{"compound": "Nb5Rh4B6 (niobium rhodium boride)", "space_group": "Cc", "method": "r2SCAN", "density [g/cm³]": 8.88, "cohesive energy [eV/atom]": 6.75, "states at Fermi level [per eV per atom]": 0.396}
{"compound": "LiHg2GaS4 (lithium mercury gallium sulfide)", "space_group": "I-4", "method": "HSE06", "computed band gap [eV]": 2.16}
{"compound": "Ge2O4Ti", "space_group": "P4_2/mbc", "method": "r2SCAN+U", "computed least direct gap [eV]": 1.06}
{"compound": "intermetallic TiPtCu2", "space_group": "Cm", "method": "r2SCAN", "magnetic moment [μB per atom]": 0.00}
{"compound": "CaSm2O4 (calcium samarium oxide)", "space_group": "Pbam", "method": "r2SCANh", "formation energy [eV per atom]": -3.52}
{"compound": "Fe4GaMnO24Sc2Y8", "space_group": "Cc", "method": "r2SCAN", "lead of the best altermagnetic order over the best other [meV per magnetic atom]": 8.1, "mean altermagnetic splitting [eV]": 0.156, "largest altermagnetic splitting [eV]": 0.49}
{"compound": "Nb2VO6", "space_group": "Pbcn", "method": "r2SCAN+U", "formation energy [eV per atom]": -2.88}
{"compound": "FNW", "space_group": "P4/nmm", "method": "r2SCAN", "density [g/cm³]": 8.38, "energy above competing phases [meV/atom]": 168, "cohesive energy [eV/atom]": 5.82, "states at Fermi level [per eV per atom]": 0.18}
{"compound": "SrTa2H6 (strontium tantalum hydride)", "space_group": "Fd-3m", "method": "derived from the RPA on the volume (on r2SCAN's orbitals)", "density by the RPA [g/cm³]": 8.53}
{"compound": "Be32C26Mg2Ta7V2", "space_group": "P4/mmm", "method": "r2SCAN", "volume [Å³ per atom]": 8.1}
{"compound": "BiInWSe5 (bismuth indium tungsten selenide)", "space_group": "Pca2_1", "method": "r2SCAN+rVV10", "volume [Å³ per atom]": 25.6}
{"compound": "Ruddlesden-Popper distrontium titanate", "space_group": "I4/mmm", "method": "r2SCAN", "bulk modulus [GPa]": 139}